DFT results

## α-cristobalite SiO₂(101) slab bearing 4.9 single silanols (≡Si-OH) per square nanometer of surface, band of the bend of OH bonded to Hf and Si (one mode per cell) at the reacting site before the step O-Hf(OMe)3* + H2O → O-Hf(OH)(OMe)2* + MeOH (earlier: Hf(OMe)4 monomer binds at O-H and loses OMe as MeOH), A_cell = 1.6 nm²
r2SCAN+rVV10 results
remark: not checked against measurements
infrared intensity (per cell, field normal to the surface): 58 km/mol